First-principles data

We ran r²SCAN+U on double perovskite NiMnIn2O6 and found that its spin-spiral energy gain over the lowest collinear state is 0.0 meV per magnetic atom, its spin-spiral rotation angle per unit length is 0 ° per nm, its deviation from collinearity of the nearest mutually rotated spins in the spin spiral is 0.00 degrees and its proportion of the spin-twist energy penalty cancelled by competing interactions is 35 %.